Simulation summary

According to DFT-HSE06, the RuTlF6(11-20) surface (R-3m) (t_film = 11.6 Å) has a mean distance to the nearest neighbour of 1.995 Å, a distance between the film's outermost nuclei of 10.48 Å and a shortest distance between two atoms of 1.839 Å.

At the DFT-PBEsol level, V_Mo (q = 0) in Hf2MoFe3 (R-3m) (24 atoms/cell) (remark: not the ground state) shows a density of states within about 0.4 eV of the Fermi level of 1.047 states/eV per atom, a spin polarisation near the Fermi level of -17.28 %, a net spin moment of the cell of 10.28 μB and a largest spin moment on one atom of 1.342 μB.

According to BLYP, As_Te in CsNaHgTe2 (C2/m) (substituted fraction x = 1/12) has a net spin moment of the cell of 1 μB and a largest spin moment on one atom of 0.333 μB.

At the DFT-PBEsol level, BaTaNb3O6 (I4/mmm) shows a density of states within about 0.4 eV of the Fermi level of 0.252 states/eV per atom and an energy of mixing from BaNb4O6 and BaTa4O6 in the P4/mmm structure of -6.231 meV/atom.

According to DFT-PBEsol, V_Co (q = 0) in Co3Cu3S8 (R-3m) (28-atom supercell, referenced to the pure elements) has a defect formation energy of 3.02 eV.

According to r²SCAN+D3(BJ), Hf_i (q = 0) in HfTa2Pt2S10 (P-1) (30 atoms/cell) has a largest shift of a host atom of 0.752 Å.

According to PET-MAD-S 1.6 (machine-learned potential), the (001) surface of BaTiS4 (C2/c) (11.1 Å film) has a surface energy of 0.30 J/m2.

According to DFT-r2SCAN, ordered Cd0.6Zn0.4Se0.4Te0.6 (R3m) has a hole mass (harmonic mean over directions) of 0.292 m_e.

At the DFT-PBEsol level, Re substituting for Nb in NbRh (P4/mmm) (1 in 16) shows a density of states within about 0.4 eV of the Fermi level of 0.798 states/eV per atom.

According to revTPSS, Rh_Ga (q = 0) in Mg3RhPd2Ga3 (P-62m) (27-atom supercell, referenced to the pure elements) (remark: doubtful: it includes the strain energy of another functional's geometry) has a defect formation energy of 1.08 eV.

According to DFT-PBEsol, HfGe2SiO8 (Immm) has a hole mass (harmonic mean over directions) of 1.552 m_e, a shear modulus (Hill average) of 119.0 GPa, a Young's modulus (Hill average) of 304.3 GPa, a highest zone-centre vibration of the computed cell of 879.8 cm⁻¹, a Poisson's ratio (Hill average) of 0.279 and a longitudinal speed of sound in a polycrystal of 7.583 km/s.

According to DFT-PBEsol, a neutral Sb vacancy in Zr5RuSb3 (P63/mcm) (36-atom cell) has a density of states within about 0.4 eV of the Fermi level of 0.776 states/eV per atom.

At the DFT-r2SCAN level, Hg_Au (next to 2 Au and 8 Cu) in Au5Cu4Al (P4/mmm) (substituted fraction x = 1/20) shows a lattice constant a of 3.200 Å, a lattice constant c of 14.51 Å, a mean distance from the doped site to its 10 nearest neighbours of 2.752 Å and a change in volume per atom of 0.486 %.

According to DFT-PBEsol, ScCoPdAl (F-43m) (remark: without LO-TO splitting) has a top optical phonon of 297 cm-1.

According to DFT-r2SCAN, the Ca4Au2Ge(10-11) surface (R-3m) (t_film = 4.3 Å) has a work function of 2.49 eV.

At the DFT-PBEsol level, the (110) surface of ThIrBi (F-43m) (12.0 Å film) shows a surface energy of 1.14 J/m2.

At the DFT-HSE06 level, Ta8Pt (Fmmm) shows a density of states within about 0.2 eV of the Fermi level of 0.659 states/eV per atom.

According to DFT-PBEsol, Al substituting for Cd in Cs2Cd2AsBi (P4mm) (1 in 8) has a density of states within about 0.4 eV of the Fermi level of 0.125 states/eV per atom.

At the DFT-r2SCAN level, In_Sc (q = 0) (site 1 of 2) in Sc4InGeC2 (P-6m2) (32 atoms/cell) shows a density of states within about 0.4 eV of the Fermi level of 0.344 states/eV per atom.

According to DFT-PBEsol, Vac_C (q = 0) in V2W3CN4 (P3m1) (40-atom supercell, referenced to the pure elements) has a defect formation energy of 2.44 eV.

At the PET-OMat-S+D3(BJ) (machine-learned potential) level, InGaSSe2 (R3m) shows a lowest optical phonon at the zone centre (negative if imaginary) of 33.77 cm⁻¹.

At the DFT-HSE06 level, RhCu5 (P4/mmm) (remark: doubtful: it includes the strain energy of another functional's geometry) shows an energy of formation of 0.05 eV/atom.

At the DFT-HSE06 level, the GaAl3BAs5(010) surface (Imm2) (t_film = 7.7 Å) shows a mean distance to the nearest neighbour of 2.328 Å, a distance between the film's outermost nuclei of 6.898 Å and a shortest distance between two atoms of 2.039 Å.

At the BEEF-vdW level, Nb substituting for Mo in α-MoB2 (P6/mmm) (25% Nb) shows a density of states within about 0.4 eV of the Fermi level of 0.459 states/eV per atom.